formula; case; theory; remark; band composition (share of the assigned motion) [%]
a-SiO2 terminated by OH at an areal density of 4.1 nm⁻²; "band of the skeletal bend at N bonded to two C and Si (mixed with the skeletal bend at Si bonded to two C, N and O; one mode per cell) at the reacting site after the step O-H* + SiMe3(NMe2) → O-SiMe2(NMe2)* + CH4, 1.5 nm² cell"; r2SCAN+rVV10; "one small patch, and a learned potential made the glass; noisy force constants; the product may have lower forms; less sure, as it couples to atoms that were held"; 43